Computed values

Bi1 F6 Na1 (Fm-3m) / DFT (PBEsol) / density: 3.562 g/cm³ / mean distance to the nearest neighbour: 2.052 Å / lattice constant a: 8.641 Å / mean distance from the Bi site to its 6 nearest neighbours: 2.016 Å
C2 Ga1 Nb1 (P6_3mc), (11-20) plane strained biaxially by -1.5% / LAK / calculated smallest direct gap: 0.717 eV